At the HSE06 level, a cobalt dopant on a silicon site (Co_Si) in zinc-blende SiGe (#216) (an ordered alloy, in its lowest form at each charge) (remark: not checked against measurements) shows a hydrostatic strain-induced shift in formation energy for charge state q = 0 at ΔV/V = -1.5% of -3 meV, a hydrostatic strain-induced shift in formation energy for charge state q = 0 at ΔV/V = +1.5% of -1 meV, a ΔEf at -2% biaxial strain in the (001) plane, lowest-energy defect orientation, q = 0 of -229 meV, a ΔEf at +2% biaxial strain in the (001) plane, lowest-energy defect orientation, q = 0 of -106 meV and a change in defect formation energy at -1% strain under uniaxial stress along [110] for charge state 0, most favorable orientation of -47 meV.
At the HSE06 level, the vacancy-oxygen pair (Va_Ge–O_i) in diamond-cubic Ge (in its lowest form at each charge) shows a variation in defect formation energy with Fermi level at the top of the valence band, charge state -2, isotropic volume change of -1.5% of -64 meV, a variation in defect formation energy with Fermi level at the top of the valence band, charge state -2, isotropic volume change of +1.5% of 50 meV, a change in defect formation energy at -2% biaxial strain in the (001) plane, most favorable orientation, charge state -2, Fermi level at the VBM of -564 meV, a change in defect formation energy at +2% biaxial strain in the (001) plane, most favorable orientation, charge state -2, Fermi level at the VBM of -411 meV, a strain-induced shift in formation energy for the lowest-energy defect orientation, uniaxial stress along [110], -1% strain, q = -2, EF = E_VBM of -292 meV and a strain-induced shift in formation energy for the lowest-energy defect orientation, uniaxial stress along [110], +1% strain, q = -2, EF = E_VBM of -95 meV.
According to HSE06, the vacancy-hydrogen pair (Va_O–H_i) in rutile SnO2 (in its lowest form at each charge) (remark: the pair may not be bound; not checked against measurements) has a variation in defect formation energy with Fermi level at the top of the valence band, charge state +3, isotropic volume change of -1.5% of 69 meV, a variation in defect formation energy with Fermi level at the top of the valence band, charge state +3, isotropic volume change of +1.5% of -85 meV, a strain-induced shift in formation energy under -2% in-plane biaxial strain on (001), q = +3, EF = E_VBM of -60 meV, a strain-induced shift in formation energy under +2% in-plane biaxial strain on (001), q = +3, EF = E_VBM of -83 meV, a strain-induced shift in formation energy for the lowest-energy defect orientation, uniaxial stress along [100], -1% strain, q = +3, EF = E_VBM of -34 meV and a strain-induced shift in formation energy for the lowest-energy defect orientation, uniaxial stress along [100], +1% strain, q = +3, EF = E_VBM of -35 meV.
According to HSE06, N on Si's site next to interstitial N in diamond cubic Si (Fd-3m) (in its lowest form at each charge) has a hydrostatic strain-induced shift in formation energy for charge state q = 0 at ΔV/V = -1.5% of -191 meV, a hydrostatic strain-induced shift in formation energy for charge state q = 0 at ΔV/V = +1.5% of 183 meV, a ΔEf at -2% biaxial strain in the (001) plane, lowest-energy defect orientation, q = 0 of -496 meV, a ΔEf at +2% biaxial strain in the (001) plane, lowest-energy defect orientation, q = 0 of -8 meV, a change in defect formation energy at -1% strain under uniaxial stress along [110] for charge state 0, most favorable orientation of -139 meV and a change in defect formation energy at +1% strain under uniaxial stress along [110] for charge state 0, most favorable orientation of -31 meV.
At the HSE06 level, the carbon-hydrogen pair (C_i–H_i) in 4H-SiC (in its lowest form at each charge) (remark: not checked against measurements) shows a hydrostatic strain-induced shift in formation energy for charge state q = 0 at ΔV/V = -1.5% of 315 meV, a hydrostatic strain-induced shift in formation energy for charge state q = 0 at ΔV/V = +1.5% of -306 meV, an E_form(ε_biax = -2%) − E_form(ε_biax = 0), (001) plane, q = 0 of 828 meV, an E_form(ε_biax = +2%) − E_form(ε_biax = 0), (001) plane, q = 0 of -773 meV, a change in defect formation energy at -1% strain under uniaxial stress along [100] for charge state 0, most favorable orientation of 47 meV and a change in defect formation energy at +1% strain under uniaxial stress along [100] for charge state 0, most favorable orientation of -213 meV.
At the HSE06 level, interstitial H in theta-Al2O3 (C2/m) (in its lowest form at each charge) (remark: not checked against measurements) shows a variation in defect formation energy with Fermi level at the top of the valence band, charge state -1, isotropic volume change of -1.5% of 109 meV, a variation in defect formation energy with Fermi level at the top of the valence band, charge state -1, isotropic volume change of +1.5% of -104 meV, a strain-induced shift in formation energy under -2% in-plane biaxial strain on (001), q = -1, EF = E_VBM of 139 meV, a strain-induced shift in formation energy under +2% in-plane biaxial strain on (001), q = -1, EF = E_VBM of -111 meV, a ΔE^f (q = -1, EF = Ev, σ ∥ [100], ε = -1%) of 52 meV and a ΔE^f (q = -1, EF = Ev, σ ∥ [100], ε = +1%) of -45 meV.
According to HSE06, the arsenic-oxygen pair (As_Si–O_i) in α-quartz SiO2 (in its lowest form at each charge) (remark: not checked against measurements) has a variation in defect formation energy with Fermi level at the top of the valence band, charge state -1, isotropic volume change of -1.5% of 94 meV, a variation in defect formation energy with Fermi level at the top of the valence band, charge state -1, isotropic volume change of +1.5% of -87 meV, a strain-induced shift in formation energy under -2% in-plane biaxial strain on (001), q = -1, EF = E_VBM of 358 meV, a strain-induced shift in formation energy under +2% in-plane biaxial strain on (001), q = -1, EF = E_VBM of -321 meV, a strain-induced shift in formation energy for the lowest-energy defect orientation, uniaxial stress along [100], -1% strain, q = -1, EF = E_VBM of 68 meV and a strain-induced shift in formation energy for the lowest-energy defect orientation, uniaxial stress along [100], +1% strain, q = -1, EF = E_VBM of -108 meV.
According to HSE06, a manganese dopant on a hafnium site (Mn_Hf) in HfZrO4 (#7) (an ordered alloy, in its lowest form at each charge) (remark: the supercell may bias an open shell's anisotropy; not checked against measurements) has a variation in defect formation energy with Fermi level at the top of the valence band, charge state -1, isotropic volume change of -1.5% of -40 meV, a variation in defect formation energy with Fermi level at the top of the valence band, charge state -1, isotropic volume change of +1.5% of 34 meV, a strain-induced shift in formation energy under -2% in-plane biaxial strain on (001), q = -1, EF = E_VBM of -206 meV, a strain-induced shift in formation energy under +2% in-plane biaxial strain on (001), q = -1, EF = E_VBM of 124 meV, a ΔE^f (q = -1, EF = Ev, σ ∥ [100], ε = -1%) of -30 meV and a ΔE^f (q = -1, EF = Ev, σ ∥ [100], ε = +1%) of 23 meV.
According to PBEsol, a titanium dopant on a molybdenum site (Ti_Mo) in tetragonal MoSi2 (remark: not checked against measurements) has a ΔE^f (hydrostatic, ΔV/V0 = -1.5%) of 21 meV, a ΔE^f (hydrostatic, ΔV/V0 = +1.5%) of -25 meV, a ΔEf at -2% biaxial strain in the (001) plane of -72 meV, a ΔEf at +2% biaxial strain in the (001) plane of 28 meV, a ΔE^f (σ ∥ [100], ε = -1%) of -25 meV and a ΔE^f (σ ∥ [100], ε = +1%) of -5 meV.
According to HSE06, a nitrogen dopant on an oxygen site (N_O) in rhombohedral LaAlO3 (#167) (in its lowest form at each charge) (remark: rough, as the host's stress is far from linear; the supercell may bias an open shell's anisotropy; not checked against measurements) has a hydrostatic strain-induced shift in formation energy for charge state q = 0 at ΔV/V = -1.5% of 46 meV, a hydrostatic strain-induced shift in formation energy for charge state q = 0 at ΔV/V = +1.5% of -46 meV, an E_form(ε_biax = +2%) − E_form(ε_biax = 0), (001) plane, q = 0 of -119 meV, a change in defect formation energy at -1% strain under uniaxial stress along [100] for charge state 0, most favorable orientation of -23 meV and a change in defect formation energy at +1% strain under uniaxial stress along [100] for charge state 0, most favorable orientation of -45 meV.
At the PBEsol level, a sulfur dopant on a silicon site (S_Si) in CaF2-type CoSi2 (remark: not checked against measurements) shows a ΔE^f (hydrostatic, ΔV/V0 = -1.5%) of -2 meV, a ΔE^f (hydrostatic, ΔV/V0 = +1.5%) of 0 meV, a ΔEf at -2% biaxial strain in the (001) plane of -2 meV, a ΔEf at +2% biaxial strain in the (001) plane of -8 meV, a ΔE^f (σ ∥ [100], ε = -1%) of -1 meV and a ΔE^f (σ ∥ [100], ε = +1%) of 0 meV.
At the HSE06 level, N on C's site next to interstitial C in C (Fd-3m) (in its lowest form at each charge) shows a variation in defect formation energy with Fermi level at the top of the valence band, charge state -1, isotropic volume change of -1.5% of 440 meV, a variation in defect formation energy with Fermi level at the top of the valence band, charge state -1, isotropic volume change of +1.5% of -429 meV, a change in defect formation energy at -2% biaxial strain in the (001) plane, most favorable orientation, charge state -1, Fermi level at the VBM of -7 meV, a change in defect formation energy at +2% biaxial strain in the (001) plane, most favorable orientation, charge state -1, Fermi level at the VBM of -1674 meV, a strain-induced shift in formation energy for the lowest-energy defect orientation, uniaxial stress along [110], -1% strain, q = -1, EF = E_VBM of -44 meV and a strain-induced shift in formation energy for the lowest-energy defect orientation, uniaxial stress along [110], +1% strain, q = -1, EF = E_VBM of -424 meV.
According to HSE06, a sodium dopant on a calcium site (Na_Ca) in fluorite CaF2 (in its lowest form at each charge) (remark: the supercell may bias an open shell's anisotropy; not checked against measurements) has a variation in defect formation energy with Fermi level at the top of the valence band, charge state +1, isotropic volume change of -1.5% of 48 meV, a variation in defect formation energy with Fermi level at the top of the valence band, charge state +1, isotropic volume change of +1.5% of -54 meV, a change in defect formation energy at -2% biaxial strain in the (001) plane, most favorable orientation, charge state +1, Fermi level at the VBM of 38 meV, a change in defect formation energy at +2% biaxial strain in the (001) plane, most favorable orientation, charge state +1, Fermi level at the VBM of -70 meV, a strain-induced shift in formation energy for the lowest-energy defect orientation, uniaxial stress along [110], -1% strain, q = +1, EF = E_VBM of 5 meV and a strain-induced shift in formation energy for the lowest-energy defect orientation, uniaxial stress along [110], +1% strain, q = +1, EF = E_VBM of -7 meV.
At the HSE06 level, technetium on the hafnium site in m-HfO2 (in its lowest form at each charge) (remark: the supercell may bias an open shell's anisotropy; not checked against measurements) shows a hydrostatic strain-induced shift in formation energy for charge state q = 0 at ΔV/V = -1.5% of -25 meV, a hydrostatic strain-induced shift in formation energy for charge state q = 0 at ΔV/V = +1.5% of 31 meV, an E_form(ε_biax = -2%) − E_form(ε_biax = 0), (001) plane, q = 0 of -183 meV, an E_form(ε_biax = +2%) − E_form(ε_biax = 0), (001) plane, q = 0 of 149 meV, a ΔEf (q = 0) at -1% strain under uniaxial stress along [100] of -2 meV and a ΔEf (q = 0) at +1% strain under uniaxial stress along [100] of 4 meV.
According to PBEsol, palladium on a lattice site (Pd_Al) in Al (#225) (remark: this method missed its lab check) has a ΔE^f (hydrostatic, ΔV/V0 = -1.5%) of -44 meV, a ΔE^f (hydrostatic, ΔV/V0 = +1.5%) of 45 meV, a ΔEf at -2% biaxial strain in the (111) plane of -43 meV, a ΔEf at +2% biaxial strain in the (111) plane of 76 meV, a ΔE^f (σ ∥ [100], ε = -1%) of -2 meV and a ΔE^f (σ ∥ [100], ε = +1%) of 16 meV.
According to PBEsol, a nickel dopant on an aluminum site (Ni_Al) in B2 RuAl (#221) (remark: not checked against measurements) has a ΔE^f (hydrostatic, ΔV/V0 = -1.5%) of -52 meV, a ΔE^f (hydrostatic, ΔV/V0 = +1.5%) of 51 meV, a ΔEf at -2% biaxial strain in the (001) plane of -84 meV, a ΔEf at +2% biaxial strain in the (001) plane of 62 meV, a ΔE^f (σ ∥ [100], ε = -1%) of -13 meV and a ΔE^f (σ ∥ [100], ε = +1%) of 11 meV.